Computed values

Sn8Si4TeSe5S10 [P1]
functional: r2SCAN+rVV10
density: 4.38 g/cc
formation energy with respect to competing phases: 43 meV atom⁻¹
energy of cohesion: 3.90 eV/atom

YBiTe3 [R-3m, no. 166], temperature: 600, bands: hse06, carriers: holes, doping: 19
functional: AMSET without the carriers' screening of phonons (r2SCAN's bands fitted to HSE06's, without spin-orbit coupling)
p-type Seebeck coefficient S (10¹⁹ cm⁻³, 600 K, AMSET): 537 μV/K
AMSET power factor S²σ at optimal hole doping at 600 K: 13.0 μW/(cm K²)
p-type PF_max (AMSET, best axis, 600 K): 18.5 μW/(cm K²)
ratio of the maximum p-type power factor along the best axis to the worst-axis power factor at the same carrier concentration (AMSET, 600 K): 8.4
p-type zT_max at 600 K for an assumed κ_lat: 0.60

BiWO4F [P2_1/c, no. 14], window: 700 1400
functional: r2SCAN+rVV10
dominant Raman peak position (700–1400 cm⁻¹ window): 955 cm⁻¹
Raman efficiency of the most intense line between 700 and 1400 cm⁻¹: 434.0 10⁻⁹ per cm and steradian
differential Raman cross-section per unit volume summed over all non-LO lines between 700 and 1400 cm⁻¹: 670.8 10⁻⁹ per cm and steradian
peak area of the strongest Raman mode in the 700–1400 cm⁻¹ region normalized to the area of the entire spectrum: 23 %
ω_max(Γ) without LO-TO splitting: 976 cm⁻¹

KCu4Sb2 [R-3m, no. 166]
functional: r2SCAN+rVV10
magnetization M: 0.00 μB/atom

HfZr2O3 [P-62m, no. 189]
functional: r²SCAN
shear modulus G: 129 GPa
tensile modulus: 322 GPa

Be10O7N2 [R3m], temperature: 300, grain: 20
functional: r²SCAN
largest eigenvalue of κ_lat (r2SCAN, phonon BTE, T = 300 K): 146.87 W/(m·K)
lattice contribution to the thermal conductivity at 300 K (directional average, single isotope per element, r2SCAN + BTE): 119.90 W/(m·K)
relative weight of four-phonon processes in the scattering of heat-conducting phonons at 300 K (r2SCAN Boltzmann transport): 4.3 %
Λ50 at 300 K (phonon BTE, r2SCAN): 52.8 nm
r2SCAN phonon thermal conductivity in the a direction at 300 K from Boltzmann transport theory: 146.87 W/(m·K)
lattice contribution to the thermal conductivity along b at 300 K (Boltzmann transport, r2SCAN meta-GGA): 146.87 W/(m·K)

NdHf3S6 [I4_1/amd, no. 141]
functional: r2SCAN+rVV10
formation energy with respect to competing phases: 108 meV atom⁻¹
DOS(EF): 0.31 per eV per atom

AlSiS3 [R-3, no. 148]
functional: HSE06+D3
ΔEf: -0.94 eV/atom